| Crystal | Space group | System | Theory | Remark | Result |
|---|---|---|---|---|---|
| Pt7Ag2 intermetallic | P-31m, no. 162 | - | r2SCAN meta-GGA | - | electronic density of states near the Fermi level (within about 0.4 eV) 1.020 states/eV per atom |
| Pt4Al3In3 intermetallic | Cm, no. 8 | - | PET-OMat-S (machine-learned potential) | - | G_VRH 48.24 GPa; aggregate Young's modulus Y (VRH) 128.4 GPa; frequency of the highest optical mode at Γ in the computed cell 305.1 cm-1; mixing enthalpy with respect to P-3m1 Pt2In3 and P-3m1 Pt2Al3 42.16 meV per atom; isotropic Poisson ratio (VRH) 0.331; longitudinal sound velocity vl (polycrystalline) 4.187 km s⁻¹ |
| W5MoAlNi intermetallic | Pmm2, no. 25 | - | r2SCAN meta-GGA | - | calculated band gap Eg 0.00 eV |
| pseudobrookite magnesium dititanate | - | Te_Mg, 1 in 6 | DFT-LDA | doubtful: it includes the strain energy of another functional's geometry | substitution energy E_sub 7.35 eV |
| YScPt2 | Fm-3m | (110) surface, 4.8 Å film | r2SCAN meta-GGA | - | WF 3.09 eV |
| tin carbide(11-20) | R-3m, no. 166 | 7.1 Å film | PET-MAD-S 1.6 (machine-learned potential) | - | surface energy σ 0.59 J/m^2 |
| F1 Ga1 Mo1 O4 | P4/nmm, no. 129 | - | r2SCAN meta-GGA | - | formation energy from the elements -2.25 eV atom⁻¹ |
| tetragonal zircon bismuth vanadate | - | Co_Bi, 25% Co | HSE06 hybrid DFT | - | a 7.268 Å; cell parameter along the c axis 6.466 Å; relative variation of the volume per atom -0.450 % |